| Formula | Space group | System | Theory | Calculated band gap [eV] |
|---|---|---|---|---|
| Pd5Te2 | C2/m | (100) surface, 12.4 Å film | HSE | 0.00 |
| La2O7Si2(110) | C2/m, no. 12 | 5.7 Å slab | GGA-PBEsol | 3.67 |